First-principles data

Within SG4, the (001) La5Pt2 surface [C2/c] (film thickness 10.8 Å) is found to have a work function of 2.88 eV.
the (100) Ti2Ga5 surface [P4/mbm] (film thickness 13.6 Å) was studied in v2-sregTM, where its work function equals 3.95 eV.
A sheet of PdZrWSe6 [Cm] (1 layer) was studied in HSEsol (remark: doubtful), where its work function equals 5.78 eV.
the (10-11) Pt3Zn2 surface [R-3m] (film thickness 9.7 Å) was studied in PBEsol, where its work function equals 4.98 eV.
Within r2SCAN, the (0001) TaMo6 surface [R-3m] (film thickness 19.1 Å) is found to have a work function of 4.05 eV.
A (010) film of MgZrNi2 (about 10 Å thick (on the ordered crystal's own axes)) was studied in PBEsol, where its work function equals 3.84 eV.
A (110) slab of Au4Si (≈8 Å thick, Au → Ag substitution at the outermost Au sites) was studied in HISS+SOC, where its work function equals 3.83 eV.
the (101) Au5Ag4Ge surface [P4/mmm] (film thickness 11.4 Å) was studied in PBEsol, where its work function equals 4.77 eV.
Within LDA, the (001) ZrTiSi surface [I4/mmm] (film thickness 14.7 Å) is found to have a work function of 3.55 eV.
The (010) surface of PdZn5 [Amm2] (4.2 Å film) was studied in r2SCAN, where its work function equals 4.19 eV.
Within HSE06, the (010) surface of Hf6C5O [C2/m] (14.6 Å film) is found to have a work function of 3.59 eV.
Within HISS, the (100) YbMn2Ge2 surface [I4/mmm] (film thickness 5.8 Å) (remark: doubtful) is found to have a work function of 3.77 eV.
Within PBEsol, the (100) In2BSb3 surface [I-4m2] (film thickness 6.4 Å) is found to have a work function of 4.61 eV.
Within r2SCAN+SOC, the (100) RuIr5 surface [Cmmm] (film thickness 3.8 Å) is found to have a work function of 5.54 eV.
the (11-20) In2AuCoSb2 surface [R-3m] (film thickness 4.4 Å) was studied in HSE06, where its work function equals 4.37 eV.
the (100) Ir2CoZn surface [I-4m2] (film thickness 7.4 Å) was studied in r2SCAN, where its work function equals 4.95 eV.
Within PBEsol, a (10-10) slab of CrGe (≈12 Å thick, Ge → Sn substitution at the outermost Ge sites) is found to have a work function of 4.40 eV.
Within WC, the (111) surface of Ti3Ga [Pm-3m] (11.5 Å film) is found to have a work function of 3.97 eV.
the (001) Ti2Ge surface [I4/mmm] (film thickness 7.1 Å) was studied in PBEsol, where its work function equals 3.59 eV.
Within r2SCAN, the (110) Ti3Ir surface [Fm-3m] (film thickness 11.0 Å) is found to have a work function of 4.30 eV.
Within r2SCAN, the (100) Ti2RuSi2 surface [P4/mbm] (film thickness 9.2 Å) is found to have a work function of 4.34 eV.
Within r2SCAN, the (10-11) surface of In8GaSn6 [R-3] (13.6 Å film) is found to have a work function of 4.07 eV.
the (11-20) CoPt2Pd surface [R-3m] (film thickness 4.1 Å) was studied in HSE06, where its work function equals 4.62 eV.
the (001) Ta2RuPt surface [C2/m] (film thickness 9.7 Å) was studied in BEEF-vdW, where its work function equals 4.51 eV.
A (001) film of Ta2Pt4Ni3 (about 8 Å thick (on the ordered crystal's own axes), with Pd for the outermost Ni) was studied in PBEsol, where its work function equals 4.81 eV.
Within PBEsol, the (110) Ni surface [Fm-3m] (film thickness 12.2 Å) is found to have a work function of 4.64 eV. In the lab, it shows a work function of 5.04 eV (fcc, single crystal, (110) face, photoemission).
the (001) RhSn4 surface [I41/acd] (film thickness 5.8 Å) was studied in r2SCAN, where its work function equals 4.26 eV.
Within PBEsol, the (100) surface of Ti4NbGa3 [I4/mmm] (6.5 Å film) is found to have a work function of 4.50 eV.
Within HSE06, the (10-10) Sc3PtGa5 surface [P-62m] (film thickness 5.7 Å) is found to have a work function of 3.96 eV.
the (010) W2MoVO8 surface [Cmm2] (film thickness 3.4 Å) was studied in PBEsol (remark: doubtful), where its work function equals 5.25 eV.
the (10-10) ZrOsAs surface [P-62m] (film thickness 5.7 Å) was studied in r2SCAN, where its work function equals 3.88 eV.
the (100) LaYBi surface [I4/mmm] (film thickness 8.9 Å) was studied in vdW-DF-cx, where its work function equals 2.36 eV.